Calculated properties

Hf0.5Zr0.5O2 (orthorhombic) between two W(001) contacts, W atom (bonded to 13 W at 2.59 to 3.26 Å; 1.4 Å into the electrode from the electrode's outer plane that the polarization points towards) in a stack / LAK ΔSCF on r²SCAN geometries (remark: atoms' shifts narrowly missed their lab check; one small model of the interface) / core-level W 4f7/2 binding energy (from the Fermi level, calibrated to one measured line): 30.94 eV / core-level W 4f binding-energy shift (relative to the mean line inside the electrode): -0.07 eV
bare (110)-oriented tungsten surface, surface W atom (bonded to H and 10 W; level with the adsorbate-free surface's top heavy atom; one of 4 alike) beside the adsorbed product of the step H2 → H* + H* (H2 dissociates at a bond to H), at a coverage of 0.88/nm² / r²SCAN ΔSCF on r²SCAN+rVV10 geometries (remark: its lab check passed, but had no case like this; the product may have lower forms) / core-level W 4f7/2 binding energy (from the Fermi level, calibrated to one measured line): 31.23 eV / core-level W 4f7/2 binding-energy shift (relative to the substrate's own line): -0.16 eV / initial-state part of the W 4f7/2 shift (relative to the substrate's own line): 0.02 eV / final-state (screening) part of the W 4f7/2 shift (relative to the substrate's own line): -0.18 eV
bare tetragonal W2N(001), of the β-Mo2N type / PBEsol ΔSCF on r²SCAN+rVV10 geometries (remark: its lab check passed, but had no case like this; the surface is metastable, as it has a lower form; its calibration, in a metal, may not carry over) / core-level W 4f7/2 binding energy (interior line, in the bulk, from the Fermi level, calibrated to one measured line): 31.95 eV
bare (110)-oriented molybdenum surface, W atom (in F4W; bonded to 4 F, and to Mo of the surface) of the adsorbed product of the step WF5* → WF4* + F* (earlier: WF6 dissociates at its bond to F), at a coverage of 0.89/nm² / RPBE ΔSCF on r²SCAN+rVV10 geometries (remark: its lab check passed, but had no case like this; its calibration, in a metal, may not carry over; the product may have lower forms; less sure for a transition metal in a compound) / core-level W 4f7/2 binding energy (from the Fermi level, calibrated to one measured line): 32.85 eV
non-crystalline HfO2 on top of a single WS2 monolayer, mean line of the regular W atoms inside the monolayer WS2 in a stack / PBEsol ΔSCF on HSE06+D3(BJ) geometries (remark: one small model of the interface) / core-level W 4f7/2 binding energy (from the valence band maximum of monolayer WS2, calibrated to one measured line): 31.61 eV
Ir(111), with a quarter layer of O in fcc hollows (2×2), W atom (bonded to 6 F, and to O of the surface) of intact adsorbed WF6, coverage 0.98 per nm² / r²SCAN ΔSCF on r²SCAN+rVV10 geometries (remark: its lab check passed, but had no case like this; partly dissociated, with a bond stretched by over 18%; its calibration, in a metal, may not carry over; a bond of the surface opens; less sure for a transition metal in a compound) / core-level W 4f7/2 binding energy (from the Fermi level, calibrated to one measured line): 34.84 eV
W(110)–amorphous Al2O3–W(110) junction with O added at an areal density of 6.2 nm⁻², W atom (bonded to 2 O at 2.14 to 2.41 Å, 1 Al at 2.62 Å and 7 W at 2.63 to 3.18 Å; in the electrode's outer plane) in a stack / r²SCAN ΔSCF (remark: atoms' shifts narrowly missed their lab check; one small model of the interface; the stack has a lower, rebuilt form) / core-level W 4f7/2 binding energy (from the Fermi level, calibrated to one measured line): 31.23 eV / core-level W 4f binding-energy shift (relative to the mean line inside the electrode): 0.12 eV
α-cristobalite SiO2(101) with 4.9 single silanols per nm², W atom (in C2H5F4W; bonded to 4 F and C, and to O of the surface) of the adsorbed product of the step O-WF5* + BEt3 → O-WEtF4* + BEt2F (earlier: WF6 binds at O-H and loses F as HF), coverage 0.61 per nm² / r²SCAN ΔSCF on r²SCAN+rVV10 geometries (remark: its lab check passed, but had no case like this; its calibration, in a metal, may not carry over; the product may have lower forms; less sure, as electrons probably drifted into a level that the hole pulls down; functionals disagree widely; less sure for a transition metal in a compound) / core-level W 4f7/2 binding energy (from the vacuum level of the adsorbate-free surface, calibrated to one measured line): 42.83 eV
clean NiAl(110) surface, W atom (in F5W; bonded to 5 F, and to Ni of the surface) of reacted WF6 (split into F5W (on Al and Ni) and F (on Al)), at a coverage of 1.08/nm² / r²SCAN ΔSCF on r²SCAN+rVV10 geometries (remark: its lab check passed, but had no case like this; its calibration, in a metal, may not carry over; other products may be lower; less sure for a transition metal in a compound) / core-level W 4f7/2 binding energy (from the Fermi level, calibrated to one measured line): 33.51 eV